First-principles data

ordered KAuSe0.5S0.5 (Pmc21) was studied in r2SCAN, where its E_form equals -0.86 eV/atom.
Within WC, CoAu2In2 (P3m1) (remark: doubtful: it includes the strain energy of another functional's geometry) is found to have an E_form of 0.00 eV/atom.
Cu5La (F-43m) was studied in SOGGA, where its E_form equals -0.08 eV/atom. Measurements on Cu5La (P6/mmm) find a formation enthalpy of -75.7 kJ/mol (298 K).
Within AM05, MgCdZnTe3 (P1) (remark: doubtful: it includes the strain energy of another functional's geometry) is found to have an E_form of -0.46 eV/atom.